Computed values

compound, symmetry, system, method, remark, electron effective mass [mₑ], experiment
monoclinic Ti2SnPb3O9, "Pm, no. 6", -, DFT (PBEsol), doubtful, 3.45, -
2H-silicon carbide, "P63mc, no. 186", -, GFN1-xTB (tight binding), -, 0.55, "SiC (α, wurtzite, P63mc): electron mass = 0.6 m_e"
tetragonal LiNaI6O16, "P-4, no. 81", "+1.6% biaxial strain in the (100) plane, other dimensions held", r2SCAN+D3(BJ)-ATM, doubtful, 1.28, -
trigonal SnGeSi2O8, "P3, no. 143", -, r2SCAN meta-GGA, -, 0.59, -
trigonal Ga8Se7S, "P3m1, no. 156", "-3.6% biaxial strain in the (0001) plane, other dimensions held", PBE+D3, -, 0.50, -
AuAlO2, R-3m, -, r2SCAN meta-GGA, -, 0.54, -
monoclinic GaSc4N5, "C2/m, no. 12", -2% biaxial strain in the (100) plane, DFT (PBE), -, 0.29, -
monoclinic TaSbO5, "Pm, no. 6", -, DFT-LDA, -, 0.49, -
SnWO5, Pm, -, DFT (PBE), doubtful, 0.59, -
tetragonal ZrHfPb2O6, "I4mm, no. 107", -, DFT-LDA, -, 0.32, -
monoclinic NbTaLi2O6, "C2/m, no. 12", -, DFT (PBEsol), doubtful, 3.48, -
trigonal In2AlGa3N6, "P31m, no. 157", -, mBJ, -, 0.22, -